Computed values

an O vacancy with added 2 H near the interface of amorphous SiO2 on amorphous InGaZnO4, 2.2 Å into the amorphous InGaZnO4 from interface 1; r2SCAN meta-GGA (remark: one site in one model; a lower structure may be missing; the passivant doesn't stay bonded at the defect; includes a wider rearrangement of the stack; an unsure charge correction; not checked against measurements); total binding energy with respect to 2 isolated H atoms (positive = stable), Fermi level at the a-InGaZnO4 valence band edge: 9.70 eV; −ΔE for the capture of 2 free H atoms, E_F at midgap of a-InGaZnO4: 8.19 eV; total binding energy with respect to 2 isolated H atoms (positive = stable), Fermi level at the a-InGaZnO4 conduction band edge: 6.68 eV